Calculated properties

Calculations on the gas-phase reaction SiH3(Me-amd) → SiH2(Me-amd) + H (Me-amd: N,N'-dimethylacetamidinato) with a collision-limit estimate on CCSD(T)//PBE0-D3(BJ) (remark: not checked against measurements) yield an upper bound on log10(k∞/s⁻¹) at 200 °C of -25.3, an upper bound on log10(k∞/s⁻¹) at 300 °C of -17.9 and an upper bound on log10(k∞/s⁻¹) at 400 °C of -12.7.
Calculations on the gas-phase reaction Fe(CO)4(N2) → Fe(CO)4 + N2 with a collision-limit estimate on PBE0-D3(BJ) (remark: not checked against measurements; a ground state's spin is unsure; at the collision or kT/h limit) yield an upper bound on log10(k∞/s⁻¹) at 200 °C of 13.0, an upper bound on log10(k∞/s⁻¹) at 300 °C of 13.1 and an upper bound on log10(k∞/s⁻¹) at 400 °C of 13.1.
With a collision-limit estimate on ωB97M(2)//PBE0-D3(BJ), we obtain for the gas-phase reaction ZrEt4 → ZrEt3 + Et (remark: not checked against measurements) an upper bound on log10(k∞/s⁻¹) at 200 °C of -12.5, an upper bound on log10(k∞/s⁻¹) at 300 °C of -6.9 and an upper bound on log10(k∞/s⁻¹) at 400 °C of -2.9.
Calculations on the gas-phase reaction Rh(iPr-amd)(cod) → Rh(iPr-amd) + cod (cod: 1,5-cyclooctadiene, iPr-amd: N,N'-diisopropylacetamidinato) with a collision-limit estimate on ωB97M(2)//PBE0-D3(BJ) (remark: not checked against measurements; the functionals disagree widely; a ground state's spin is unsure) yield an upper bound on log10(k∞/s⁻¹) at 200 °C of -21.7, an upper bound on log10(k∞/s⁻¹) at 300 °C of -14.2 and an upper bound on log10(k∞/s⁻¹) at 400 °C of -9.0.
With a collision-limit estimate on ωB97M(2)//PBE0-D3(BJ), we obtain for the gas-phase reaction [V(OMe)4]2 → 2 V(OMe)4 (remark: not checked against measurements; a ground state's spin is unsure) an upper bound on log10(k∞/s⁻¹) at 200 °C of 8.2, an upper bound on log10(k∞/s⁻¹) at 300 °C of 10.2 and an upper bound on log10(k∞/s⁻¹) at 400 °C of 11.6.
With a collision-limit estimate on PBE0-D3(BJ), we obtain for the gas-phase reaction Sr(hfac)2 → Sr(hfac) + hfac (hfac: hexafluoroacetylacetonato) (remark: not checked against measurements) an upper bound on log10(k∞/s⁻¹) at 200 °C of -35.2, an upper bound on log10(k∞/s⁻¹) at 300 °C of -25.4 and an upper bound on log10(k∞/s⁻¹) at 400 °C of -18.5.
With a collision-limit estimate on ωB97M-V//PBE0-D3(BJ), we obtain for the gas-phase reaction Si(iBu)F3 → SiF3 + iBu (remark: not checked against measurements) an upper bound on log10(k∞/s⁻¹) at 200 °C of -26.5, an upper bound on log10(k∞/s⁻¹) at 300 °C of -18.4 and an upper bound on log10(k∞/s⁻¹) at 400 °C of -12.7.
Calculations on the gas-phase reaction SiF3(NEtMe) → SiF3 + NEtMe with a collision-limit estimate on ωB97M-V//PBE0-D3(BJ) (remark: not checked against measurements) yield an upper bound on log10(k∞/s⁻¹) at 200 °C of -29.5, an upper bound on log10(k∞/s⁻¹) at 300 °C of -21.0 and an upper bound on log10(k∞/s⁻¹) at 400 °C of -15.0.
With a collision-limit estimate on PBE0-D3(BJ), we obtain for the gas-phase reaction GaMe3(NHMe2) → GaMe3 + HNMe2 (remark: not checked against measurements) an upper bound on log10(k∞/s⁻¹) at 200 °C of 9.6, an upper bound on log10(k∞/s⁻¹) at 300 °C of 11.0 and an upper bound on log10(k∞/s⁻¹) at 400 °C of 12.1.
Calculations on the gas-phase reaction Co(CO)2(NO)(SMe2) → Co(CO)2(NO) + Me2S with a collision-limit estimate on ωB97M-V//PBE0-D3(BJ) (remark: not checked against measurements; spin-contaminated) yield an upper bound on log10(k∞/s⁻¹) at 200 °C of 7.4, an upper bound on log10(k∞/s⁻¹) at 300 °C of 9.4 and an upper bound on log10(k∞/s⁻¹) at 400 °C of 10.8.
Calculations on the gas-phase reaction ZnCl(OCH2CF3) → ZnCl + OCH2CF3 with a collision-limit estimate on ωB97M(2)//PBE0-D3(BJ) (remark: not checked against measurements) yield an upper bound on log10(k∞/s⁻¹) at 200 °C of -22.2, an upper bound on log10(k∞/s⁻¹) at 300 °C of -15.1 and an upper bound on log10(k∞/s⁻¹) at 400 °C of -10.0.
Calculations on the gas-phase reaction Sr(OiPr)2 → Sr(OiPr) + OiPr with a collision-limit estimate on PBE0-D3(BJ) (remark: not checked against measurements) yield an upper bound on log10(k∞/s⁻¹) at 200 °C of -21.8, an upper bound on log10(k∞/s⁻¹) at 300 °C of -14.7 and an upper bound on log10(k∞/s⁻¹) at 400 °C of -9.8.
With a collision-limit estimate on r2SCAN-D4//PBE0-D3(BJ), we obtain for the gas-phase reaction InH2(NMe2) → InH2 + NMe2 (remark: not checked against measurements) an upper bound on log10(k∞/s⁻¹) at 200 °C of -8.0, an upper bound on log10(k∞/s⁻¹) at 300 °C of -3.4 and an upper bound on log10(k∞/s⁻¹) at 400 °C of -0.2.
With a collision-limit estimate on ωB97M-V//PBE0-D3(BJ), we obtain for the gas-phase reaction BMe2(OSiH3) → BMe(OSiH3) + Me (remark: not checked against measurements) an upper bound on log10(k∞/s⁻¹) at 200 °C of -29.6, an upper bound on log10(k∞/s⁻¹) at 300 °C of -21.2 and an upper bound on log10(k∞/s⁻¹) at 400 °C of -15.3.
With a collision-limit estimate on ωB97M-V//PBE0-D3(BJ), we obtain for the gas-phase reaction LaCl3(PH3) → LaCl3 + PH3 (remark: not checked against measurements) an upper bound on log10(k∞/s⁻¹) at 200 °C of 10.2, an upper bound on log10(k∞/s⁻¹) at 300 °C of 11.4 and an upper bound on log10(k∞/s⁻¹) at 400 °C of 12.2.
With a collision-limit estimate on ωB97M-V//PBE0-D3(BJ), we obtain for the gas-phase reaction [InF3]2 → 2 InF3 (remark: not checked against measurements) an upper bound on log10(k∞/s⁻¹) at 200 °C of -3.7, an upper bound on log10(k∞/s⁻¹) at 300 °C of 0.1 and an upper bound on log10(k∞/s⁻¹) at 400 °C of 2.8.